Calculated properties

YCl3O12 (P63/m, No. 176) / r2SCAN meta-GGA / frequency of the highest phonon mode 1295 cm-1 / highest Γ-point LO phonon wavenumber 1295 cm-1 / average phonon frequency ⟨ω⟩ 509 cm-1 / Debye temperature from the mean phonon frequency 977 K / widest phononic band gap 345 cm-1 / zero-point vibrational energy 94.7 meV per atom
RbCO2N5 (Cc) / r2SCAN meta-GGA / frequency of the highest phonon mode 1569 cm-1 / highest Γ-point LO phonon wavenumber 1569 cm-1 / average phonon frequency ⟨ω⟩ 623 cm-1 / Debye temperature from the mean phonon frequency 1194 K / widest phononic band gap 194 cm-1 / zero-point vibrational energy 115.8 meV per atom
V3LaO9 (C2221, No. 20) / r2SCAN meta-GGA / frequency of the highest phonon mode 1044 cm-1 / highest Γ-point LO phonon wavenumber 1039 cm-1 / average phonon frequency ⟨ω⟩ 390 cm-1 / Debye temperature from the mean phonon frequency 748 K / widest phononic band gap 102 cm-1 / zero-point vibrational energy 72.6 meV per atom
Al2Sr3N4 (Pnna, No. 52) / r2SCAN meta-GGA / frequency of the highest phonon mode 758 cm-1 / highest Γ-point LO phonon wavenumber 758 cm-1 / average phonon frequency ⟨ω⟩ 342 cm-1 / Debye temperature from the mean phonon frequency 655 K / widest phononic band gap 0 cm-1 / zero-point vibrational energy 63.5 meV per atom
Ca5MgTe6 (C2/m) / r2SCAN+rVV10 / frequency of the highest phonon mode 235 cm-1 / highest Γ-point LO phonon wavenumber 235 cm-1 / average phonon frequency ⟨ω⟩ 126 cm-1 / Debye temperature from the mean phonon frequency 242 K / widest phononic band gap 12 cm-1 / zero-point vibrational energy 23.4 meV per atom
LaNiO2(O2) (P-1) / r2SCAN+U / frequency of the highest phonon mode 893 cm-1 / average phonon frequency ⟨ω⟩ 351 cm-1 / Debye temperature from the mean phonon frequency 673 K / widest phononic band gap 135 cm-1 / zero-point vibrational energy 65.2 meV per atom / gravimetric heat capacity at constant volume (298 K) 0.440 J/g·K
BaAgC2O6 (C2/c, No. 15) / r2SCAN meta-GGA (remark: may be too low, without LO-TO splitting) / frequency of the highest phonon mode 1557 cm-1
GaKP4O12 (C2/m, No. 12) / r2SCAN meta-GGA / frequency of the highest phonon mode 1344 cm-1 / highest Γ-point LO phonon wavenumber 1333 cm-1 / average phonon frequency ⟨ω⟩ 520 cm-1 / Debye temperature from the mean phonon frequency 998 K / widest phononic band gap 89 cm-1 / zero-point vibrational energy 96.8 meV per atom